Simulation summary

1. orthorhombic Cu2O in Cmcm: HSE06 (remark: doubtful: it includes the strain energy of another functional's geometry) E − E(Pn-3m) 97.08 meV/atom